PrRh₂B₂C (I4/mmm) / r2SCAN / ωp: 4.61 eV / Fermi velocity vF (rms): 5.75 ×10⁵ m/s / bulk resistivity × electron mean free path: 14.2 ×10⁻¹⁶ Ω m² / lowest plasma frequency ωp: 4.26 eV / ωp,max: 4.77 eV / resistivity–mean free path product along the best axis: 13.4 ×10⁻¹⁶ Ω m²